Calculated properties

Within PBE+D3, Rb₄I₃Cl (space group Pm3̄m, No. 221) is found to have an E_mix (ref. RbCl and RbI, both Fm3̄m) of 27.84 meV per atom.